Simulation summary

Within B3LYP-D4/C-PCM, the reaction SiF3-OGa(OH)2(H2O) + H3PO4 (aqueous Si–O cleavage, Ga silicate cluster model) (3 added explicit waters, c(etchant) = 1 mol/L, along the associative path) (remark: this method missed its lab check; the metal has fewer neighbors than in many solids, so may react far more easily than its film; the metal may hold too few waters; forms with a further bridge, which can be much lower, were left out) is found to have a Gibbs energy rise at 25 °C (between the two points that set ωB97M-V's barrier) of 36.0 kJ/mol.

Within B3LYP-D4/C-PCM, Si–N bond cleavage in the silicon nitride cluster model Si(NH2)F2-NHSiH3 by two HF molecules in aqueous solution (3 more waters included explicitly, 1 mol dm⁻³ etchant with its components already associated, proceeds associatively) (remark: this method missed its lab check; probably overstates the barrier, as another protonated group would leave first; rough, as its top isn't a saddle; ωB97M-V's Si-N barriers are far below those from measured etch rates) is found to have a Gibbs energy rise at 25 °C (between the two points that set ωB97M-V's barrier) of 54.3 kJ/mol.

Within B3LYP-D4/C-PCM, the aqueous cleavage of the Ge-Si bond of Ge(OH)2-Si on an edge of a ten-atom cage cut from silicon and capped with H, as on a (100) face, with Si elsewhere (a cluster model of SiGe) by F⁻ (3 further explicit waters, etchant at 1 mol/L, associative path) (remark: this method missed its lab check; ωB97M-V's barriers for Ge and SiGe are far above those from measured etch rates) is found to have a Gibbs energy rise at 25 °C (between the two points that set ωB97M-V's barrier) of 126.6 kJ/mol.

the aqueous cleavage of the Si-Br bond of Si(SiH3)3-Br (a cluster model of silicon after a halogen's etch) by HF (4 further explicit waters, etchant at 1 mol/L, associative path) was studied in B3LYP-D4/C-PCM (remark: this method missed its lab check; rough, as its top isn't a saddle), where its Gibbs energy rise at 25 °C (between the two points that set ωB97M-V's barrier) equals 37.7 kJ/mol.

Within B3LYP-D4/C-PCM, the aqueous cleavage of the Sn-O bond of Sn(OH)3-OSn(OH)3 (a cluster model of SnO2) by HF2⁻ (6 further explicit waters, etchant at 1 mol/L, a path on which the metal first binds the new group) (remark: this method missed its lab check; the metal has fewer neighbors than in many solids, so may react far more easily than its film; the metal may hold too few waters; ωB97M-V's barriers on metals are below measured ones; forms with a further bridge, which can be much lower, were left out) is found to have a Gibbs energy rise at 25 °C (between the two points that set ωB97M-V's barrier) of 55.0 kJ/mol.

the aqueous cleavage of the Sc-O bond of Sc(OH)F(H2O)-OSc(OH)2(H2O) (a cluster model of Sc2O3) by HF with H3O⁺ (3 further explicit waters, etchant at 1 mol/L, its parts already together, a path on which the metal first binds the new group) was studied in B3LYP-D4/C-PCM (remark: this method missed its lab check; another path, with a much lower barrier, may be taken instead; the metal has fewer neighbors than in many solids, so may react far more easily than its film; the metal may hold too few waters; ωB97M-V's barriers on metals are below measured ones; forms with a further bridge, which can be much lower, were left out), where its Gibbs energy rise at 25 °C (between the two points that set ωB97M-V's barrier) equals 48.8 kJ/mol.

Within B3LYP-D4/C-PCM, Hf–O bond cleavage in Hf(OH)3-OHf(OH)3 (a cluster model of HfO2) by H3PO4 in aqueous solution (no further explicit waters, etchant at 1 mol/L, a path on which the metal first binds the new group) (remark: this method missed its lab check; the metal has fewer neighbors than in many solids, so may react far more easily than its film; the metal may hold too few waters; ωB97M-V's barriers on metals are below measured ones; forms with a further bridge, which can be much lower, were left out) is found to have a Gibbs energy rise at 25 °C (between the two points that set ωB97M-V's barrier) of 62.1 kJ/mol.

water-induced In–O bond scission in aqueous In(OH)2(H2O)-OIn(OH)2(H2O) (a molecular model of In2O3) (hydrolytic cleavage in neat water with 3 additional explicit waters) was studied in B3LYP-D4/C-PCM (remark: this method missed its lab check; the metal has fewer neighbors than in many solids, so may react far more easily than its film; the metal may hold too few waters; ωB97M-V's barriers on metals are below measured ones; forms with a further bridge, which can be much lower, were left out), where its Gibbs energy rise at 25 °C (between the two points that set ωB97M-V's barrier) equals 27.5 kJ/mol.

HF2⁻(aq) cleaving the Ge-Ge bond of Ge(OH)-Ge at a corner of a ten-atom germanium cluster capped with H modelling a (111) surface (3 added explicit waters, c(etchant) = 1 mol/L, along the associative path) was studied in B3LYP-D4/C-PCM (remark: this method missed its lab check; ωB97M-V's barriers for Ge and SiGe are far above those from measured etch rates), where its Gibbs energy rise at 25 °C (between the two points that set ωB97M-V's barrier) equals 137.6 kJ/mol.

Si–O bond cleavage in Si(OH)2F-OSi(OH)3 (a cluster model of SiO2) by HF in aqueous solution (4 added explicit waters, c(etchant) = 1 mol/L, along the associative path) was studied in B3LYP-D4/C-PCM (remark: this method missed its lab check), where its Gibbs energy rise at 25 °C (between the two points that set ωB97M-V's barrier) equals 33.3 kJ/mol.

Within B3LYP-D4/C-PCM, F⁻ attack on a GaCl2(H2O)-NHGa(OH)2(H2O) cluster representing GaN with Ga–N bond rupture in aqueous medium (extra explicit waters: 3, etchant: 1 M, path: new group binds to the metal first) (remark: this method missed its lab check; the metal has fewer neighbors than in many solids, so may react far more easily than its film; the metal may hold too few waters; ωB97M-V's barriers on metals are below measured ones; forms with a further bridge, which can be much lower, were left out) is found to have a Gibbs energy rise at 25 °C (between the two points that set ωB97M-V's barrier) of 58.6 kJ/mol.

water-induced Si–O bond scission in aqueous Si(OH)2F-OSiH3 (a molecular model of SiO2) (neat H₂O, associative path, 4 added explicit H₂O) was studied in B3LYP-D4/C-PCM (remark: this method missed its lab check), where its Gibbs energy rise at 25 °C (between the two points that set ωB97M-V's barrier) equals 60.6 kJ/mol.